Pb$_{3}$Ba (R$\bar{3}$m), (0001) biaxial strain, ε = +1.6% by PBEsol+D3 => density of states within about 0.4 eV of the Fermi energy 0.519 states/eV per atom
cubic PdSe$_{2}$, P = 4 GPa by TPSS => density of states within about 0.4 eV of the Fermi energy 0.553 states/eV per atom
UNi2B2C (I4/mmm) by LDA (VWN) => density of states within about 0.4 eV of the Fermi energy 1.053 states/eV per atom, largest local spin magnetic moment μ$_{spin}$ 0.734 μ_B
Sn$_{3}$Si$_{4}$C$_{2}$Ge$_{5}$ (R3m) by TASK => density of states within about 0.4 eV of the Fermi energy 0.113 states/eV per atom
Sn$_{4}$PdCa (Cmcm) by DFT-r2SCAN => density of states within about 0.4 eV of the Fermi energy 0.422 states/eV per atom
Hf6Co4Cu5Au (Amm2) by DFT-r2SCAN => density of states within about 0.4 eV of the Fermi energy 0.677 states/eV per atom
ScY$_{5}$Sb$_{6}$ (C2/m), (001) biaxial strain, ε = +1.5% by DFT-HSE06 => density of states within about 0.4 eV of the Fermi energy 0.105 states/eV per atom
Ga$_{4}$InHgSe$_{8}$ (P$\bar{4}$2m), +1% biaxial strain in (001), no Poisson relaxation by DFT-HSE06 => density of states within about 0.4 eV of the Fermi energy 0.224 states/eV per atom
NaRuFeP2 (F222, orthorhombic), F222 order by DFT-r2SCAN => density of states within about 0.4 eV of the Fermi energy 0.495 states/eV per atom, total energy with respect to the I$\bar{4}$m2-ordered phase -12.44 meV atom⁻¹
Pd$_{4}$MnSc$_{5}$ (P4/mmm), spin-restricted by WC => density of states within about 0.4 eV of the Fermi energy 0.879 states/eV per atom
PbSnPd$_{4}$Sc$_{4}$ (P4/mnc) by SOGGA11 => density of states within about 0.4 eV of the Fermi energy 0.512 states/eV per atom
C$_{4}$N$_{5}$S$_{3}$ (P$\bar{1}$), P = 4.5 GPa by optB88-vdW => density of states within about 0.4 eV of the Fermi energy 0.149 states/eV per atom
Al$_{2}$CuNiIr$_{2}$ (P4mm) by DFT-HSE06 => density of states within about 0.4 eV of the Fermi energy 0.271 states/eV per atom
Rh$_{8}$HfCa$_{3}$ (P3m1) by DFT-PBEsol => density of states within about 0.4 eV of the Fermi energy 0.801 states/eV per atom
Sn$_{3}$V$_{2}$S$_{3}$Se$_{7}$ (P3m1), in the unit cell of V$_{2}$Pt$_{3}$S$_{3}$Se$_{7}$ by vdW-DF-C09 => density of states within about 0.4 eV of the Fermi energy 0.421 states/eV per atom, spin polarization around the Fermi energy 67.51 %, largest local spin magnetic moment μ$_{spin}$ 1.388 μ_B
ZnIr$_{2}$Fe (P4/mmm), (001) biaxial strain, ε = +3% by WC => density of states within about 0.4 eV of the Fermi energy 0.826 states/eV per atom, largest local spin magnetic moment μ$_{spin}$ 2.608 μ_B
PtNb2S6 (P-1), C2/m order by BEEF-vdW => density of states within about 0.4 eV of the Fermi energy 0.446 states/eV per atom
IrMo (Pmma) by DFT-PBEsol => density of states within about 0.4 eV of the Fermi energy 0.669 states/eV per atom
SnCdPb$_{2}$Te$_{4}$ (Cccm) by mBEEF => density of states within about 0.4 eV of the Fermi energy 0.092 states/eV per atom
Cu4IrNiAl6 (P4mm) by DFT-r2SCAN => density of states within about 0.4 eV of the Fermi energy 0.239 states/eV per atom
CdHg3Ge2Si2P8 (C2), on the lattice of CdHg3Sn2Si2P8 by DFT-PBEsol => density of states within about 0.4 eV of the Fermi energy 0.211 states/eV per atom
Ti$_{2}$TaHfO$_{8}$ (C2/m), (001) biaxial strain, ε = +4.5% by DFT-PBEsol => density of states within about 0.4 eV of the Fermi energy 0.518 states/eV per atom, spin polarization around the Fermi energy 52.19 %, largest local spin magnetic moment μ$_{spin}$ 0.379 μ_B, strain energy E$_{s}$ 42.48 meV atom⁻¹, average in-plane stress (σ$_{xx}$ + σ$_{yy}$)/2 (tensile > 0) 13.54 GPa
GaAlFe$_{6}$Si$_{4}$ (P6/mmm) by DFT (LDA) => density of states within about 0.4 eV of the Fermi energy 0.600 states/eV per atom, spin polarization around the Fermi energy -50.45 %, largest local spin magnetic moment μ$_{spin}$ 1.593 μ_B
GaAlCu$_{3}$NiHf$_{2}$ (P3m1) by vdW-DF-cx => density of states within about 0.4 eV of the Fermi energy 0.441 states/eV per atom